- MnCo5Ga2 (P4/mmm), transition: Curie: r2SCAN linear response linear-response mean-field estimate of the Curie point 1507 K, Curie-Weiss temperature from linear response 1367 K, linear-response magnon bandwidth W 926 meV, spin wave stiffness coefficient calculated by the linear-response method 648 meV Å²